DFT-PBEsol run on ordered MgScMo0.5W0.5O4 in C2/m, +0.75% uniaxial deformation along [010] (remark: not the ground state) finished: mean atomic volume = 11.4 A^3/atom